HSE06 gives an Ir_Zr center in monoclinic O2Zr [No. 14] (charge +1, spin 1, about C1 symmetry, nucleus: Zr with 7 O at 2.04 to 2.39 Å, 3.37 Å from the atom with the most spin) (remark: hardly checked against measurements for such a metal; the ground state is unsure; the isotropic part lacks core polarization) an axial ⁹¹Zr hyperfine coupling b (A∥ = a + 2b) of -1.05 MHz.